We ran PBEsol on HSE06 geometries on substitutional Pt on the Al site in wurtzite AlN (#186) (charge 0, spin 3/2, about C3v symmetry, nucleus: Al with 4 N at 1.88 to 1.89 Å, 3.14 Å from the atom with the most spin, mean of 3 alike) and found that its ²⁷Al quadrupolar coupling constant is 2.41 MHz and its site spin magnetisation (Voronoi-cell integration) is 0.011 electrons.